- cubic K2SiF6 (Fm-3m), neutral K vacancy, 36-atom cell: PBE total spin moment m_s of the cell 1 μB, maximum atom-resolved spin moment 0.040 μB
- ordered Ga0.75Al0.25P0.5As0.5 (P1), lead on the aluminum site, 1 in 4: LDA (remark: doubtful) total spin moment m_s of the cell 0.453 μB, maximum atom-resolved spin moment 0.087 μB
- ordered ZrNCl0.5Br0.5, tantalum on the zirconium site (site 1 of 2) in a sheet, 1 in 8: PBE (remark: doubtful: the moment doesn't fit the electron count, so bands are partly filled on this k-mesh) total spin moment m_s of the cell 0.556 μB, maximum atom-resolved spin moment 0.069 μB
- Cd4Hg2S3Se3 (P3m1), gallium on the mercury site (next to 4 S), 25% Ga: PBE (remark: doubtful) total spin moment m_s of the cell 0.200 μB, maximum atom-resolved spin moment 0.064 μB
- ordered Mg0.875Zn0.125O (Cmmm), neutral magnesium vacancy (site 3 of 4), 64-atom cell: WC total spin moment m_s of the cell 1.984 μB, maximum atom-resolved spin moment 0.230 μB
- ilmenite-type LiNbO3 (R-3), neutral niobium vacancy, 40-atom cell: PBE total spin moment m_s of the cell 5 μB, maximum atom-resolved spin moment 0.809 μB
- monoclinic NaOH (P21/m), fluorine on the oxygen site, under +0.75% of biaxial strain in the (010) plane, 25% F: revPBE total spin moment m_s of the cell 1 μB, maximum atom-resolved spin moment 0.575 μB
- ordered In0.5Ga0.5AlO3 (Cm), neutral aluminum vacancy (6-fold site), 30-atom cell: PBE total spin moment m_s of the cell 3 μB, maximum atom-resolved spin moment 0.537 μB
- FeNbS4 (P-6m2), neutral hydrogen interstitial, 24-atom cell: HSEsol total spin moment m_s of the cell 12.11 μB, maximum atom-resolved spin moment 3.045 μB
- CdHg3Zn2Te6 (P3m1), neutral mercury vacancy (site 1 of 3), 36-atom cell: optB86b-vdW (remark: doubtful) total spin moment m_s of the cell 0.432 μB, maximum atom-resolved spin moment 0.051 μB
- ordered W0.25Mo0.75O3 (Pm), phosphorus on the oxygen site (site 4 of 12), 2.08% P: rVV10 total spin moment m_s of the cell 1 μB, maximum atom-resolved spin moment 0.264 μB
- ordered LiTa0.5Nb0.5O3 (R3), neutral fluorine interstitial, 40-atom cell: RPBE total spin moment m_s of the cell 1 μB, maximum atom-resolved spin moment 0.151 μB
- HfZr2TiO8 (Cmm2), neutral H interstitial, 24-atom cell: PBE (remark: doubtful) total spin moment m_s of the cell 0.011 μB, maximum atom-resolved spin moment 0.005 μB
- In4Ga3As7 (Cm), neutral indium vacancy (site 3 of 4), 42-atom cell: PBE (remark: doubtful) total spin moment m_s of the cell 0.001 μB, maximum atom-resolved spin moment 0.000 μB
- zinc blende GaAs (F-43m), neutral arsenic vacancy, 32-atom cell: PBE (remark: doubtful) total spin moment m_s of the cell 0.315 μB, maximum atom-resolved spin moment 0.021 μB
- CdInAlO4 (R3m), neutral In vacancy, 28-atom cell: PBEsol total spin moment m_s of the cell 2.999 μB, maximum atom-resolved spin moment 0.349 μB
- Al3As2Sb (Imm2), neutral antimony vacancy, 30-atom cell: LAK (remark: doubtful) total spin moment m_s of the cell 1 μB
- Na2MnZnSb2 (P-4m2), neutral sodium vacancy, 24-atom cell: PBE (remark: doubtful: the moment doesn't fit the electron count, so bands are partly filled on this k-mesh) total spin moment m_s of the cell 0.554 μB, maximum atom-resolved spin moment 3.845 μB
- BiSbSTe2, lead on the bismuth site in a sheet, 1 in 4: PBEsol (remark: doubtful: the moment doesn't fit the electron count, so bands are partly filled on this k-mesh) total spin moment m_s of the cell 0.535 μB, maximum atom-resolved spin moment 0.090 μB
- GaSc3N4 (P-43m), neutral Sc vacancy, 32-atom cell: PBEsol total spin moment m_s of the cell 3 μB, maximum atom-resolved spin moment 0.404 μB
- LaScSi2O7 (C2), neutral silicon vacancy, 33-atom cell: PBEsol total spin moment m_s of the cell 2 μB, maximum atom-resolved spin moment 0.807 μB
- HfSn3O8 (Pmmm), gallium on the tin site (site 2 of 3), 1 in 6: r²SCAN total spin moment m_s of the cell 0.926 μB, maximum atom-resolved spin moment 0.130 μB
- InGaZnO4 (R3m), nitrogen on the oxygen site (next to 3 In and 1 Zn), 6.25% N: PBEsol total spin moment m_s of the cell 0.999 μB, maximum atom-resolved spin moment 0.367 μB
- ordered Ga0.4Al0.6Sb0.8As0.2 (Cm), neutral antimony vacancy (site 2 of 4), 30-atom cell: PBE (remark: doubtful: the moment doesn't fit the electron count, so bands are partly filled on this k-mesh) total spin moment m_s of the cell 0.557 μB, maximum atom-resolved spin moment 0.036 μB
- ordered W0.25Mo0.75S1.5Se0.5 (P3m1), neutral molybdenum vacancy (site 1 of 3), 36-atom cell: PBE+D3(BJ) (remark: doubtful: the moment doesn't fit the electron count, so bands are partly filled on this k-mesh) total spin moment m_s of the cell 0.990 μB, maximum atom-resolved spin moment 0.115 μB
- ordered AlTe0.5Se0.125S0.375, neutral aluminum vacancy (site 3 of 4) in a sheet, 32-atom cell: PBEsol (remark: doubtful) total spin moment m_s of the cell 0.333 μB, maximum atom-resolved spin moment 0.058 μB
- fergusonite YNbO4, nitrogen on the oxygen site (3-fold site), 12.5% N: PBE total spin moment m_s of the cell 1 μB, maximum atom-resolved spin moment 0.253 μB
- Ge5Si7 (P3m1), neutral germanium vacancy (site 4 of 5), 36-atom cell: r²SCAN (remark: doubtful) total spin moment m_s of the cell 0.186 μB, maximum atom-resolved spin moment 0.017 μB
- ordered Si0.875Ge0.125 (P-43m), phosphorus on the germanium site, 1 in 4: PW91 (remark: doubtful) total spin moment m_s of the cell 0.001 μB, maximum atom-resolved spin moment 0.000 μB
- ordered W0.75Mo0.25O3 (P4), nitrogen on the oxygen site (site 4 of 6), 4.17% N: r²SCAN total spin moment m_s of the cell 1 μB, maximum atom-resolved spin moment 0.519 μB
- BaSi2 (Pnma), In substituting for Si (site 3 of 3), 1 in 16: PBEsol (remark: doubtful) total spin moment m_s of the cell 0.219 μB, maximum atom-resolved spin moment 0.030 μB
- ordered In0.5Al0.5N (I-42d), neutral aluminum vacancy, 32-atom cell: PBEsol total spin moment m_s of the cell 3 μB, maximum atom-resolved spin moment 0.238 μB